| Formula | Symmetry | Method | Absorption threshold for vertical transitions at α = 1 μm⁻¹ [eV] | Calculated E_onset − Eg [eV] | Absorption threshold for vertical transitions at α = 10 μm⁻¹ [eV] | 589 nm absorption coefficient due to k-conserving transitions [per μm] | Ideal solar conversion efficiency of a 0.5 micron thick PV cell without phonon-assisted absorption [%] |
|---|---|---|---|---|---|---|---|
| Mg30MnVO32 | P4/mmm | r²SCAN+U shifted to the HSE06 gap | 4.20 | 0.97 | 6.72 | 0.00 | 0.0 |